Formula  Symmetry  Functional  Result
PtAlGe  F-43m  PET-OMAD-S (machine-learned potential)  longitudinal speed of sound in a polycrystal 4.035 km/s; transverse speed of sound in a polycrystal 1.556 km/s; elastic Debye temperature 203.5 K
Hg3ZnS2Se2  Cmm2  HSE06 hybrid DFT  theoretical band gap 0.64 eV